{"formula": "coincidence interface of Al3Sc(111) with two sheets of graphene", "case": "3:16 coincidence cell, 30° rotation, graphene strained 1.8% and 1.8%", "xc": "r²SCAN+rVV10", "remark": "an idealized interface", "shortest Al-C distance across the interface [Å]": 3.61, "shortest Sc-C distance across the interface [Å]": 3.73}